r2SCAN+U gives Sr3Cr2O6 [No. 139] (at 600 K) a κL ∥ a (within one 100 nm grain) of 2.8 W m⁻¹ K⁻¹, a κL along b in a single 100 nm grain of 2.8 W m⁻¹ K⁻¹ and a phonon thermal conductivity in the c direction inside one 100 nm grain of 1.5 W m⁻¹ K⁻¹.
r2SCAN+rVV10 gives BaCaMgAs2 [Cmc21] (at 600 K) a κL ∥ a (within one 100 nm grain) of 1.2 W m⁻¹ K⁻¹, a κL along b in a single 100 nm grain of 0.73 W m⁻¹ K⁻¹ and a phonon thermal conductivity in the c direction inside one 100 nm grain of 0.88 W m⁻¹ K⁻¹.
r2SCAN+rVV10 gives Rb2PdSe2 [No. 71] (at 300 K) a κL ∥ a (within one 100 nm grain) of 3.2 W m⁻¹ K⁻¹, a κL along b in a single 100 nm grain of 1.2 W m⁻¹ K⁻¹ and a phonon thermal conductivity in the c direction inside one 100 nm grain of 1.1 W m⁻¹ K⁻¹.
r2SCAN+rVV10 gives CsDyZnSe3 [No. 63] (at 300 K) a κL ∥ a (within one 100 nm grain) of 2.0 W m⁻¹ K⁻¹, a κL along b in a single 100 nm grain of 0.51 W m⁻¹ K⁻¹ and a phonon thermal conductivity in the c direction inside one 100 nm grain of 1.1 W m⁻¹ K⁻¹.